Computed values

a-InGaO (In:Ga = 3:1), O atom (neighbours In at 2.07 Å (which has 5 O), In at 2.08 Å (5 O), In at 2.11 Å (5 O); 2.34 Å from the defect) at interstitial H (charge -1; as H on metal; nearest metals In at 1.8 Å, In at 2.1 Å, In at 2.3 Å, In at 2.8 Å and In at 3.5 Å) by HSE06 ΔSCF on r²SCAN geometries (remark: not checked against measurements; a learned potential made the glass; usually not the lowest form at this charge; without the cell's charged background, about 0.2 eV higher per unit of positive charge) → core-level O 1s binding-energy shift (relative to its element's mean in the defect-free film) -0.16 eV